DFT results

| Compound | Space group | Case | Theory | Result |
|---|---|---|---|---|
| PtFeO2 | R-3m | (11-20) surface, 8.3 Å film | HSE | density of states within about 0.2 eV of the Fermi energy 0.072 states/eV per atom; spin polarization around the Fermi energy -0.41 %; maximum site-projected spin moment 4.110 μB |
| C4Si2TiW | #156 | - | HSE12s | density of states within about 0.2 eV of the Fermi energy 0.244 states/eV per atom |
| AlRu3Sc2 | #65 | - | WC | density of states within about 0.2 eV of the Fermi energy 0.873 states/eV per atom |
| GeNiZr4 | #97 | - | HSEsol | density of states within about 0.2 eV of the Fermi energy 0.839 states/eV per atom |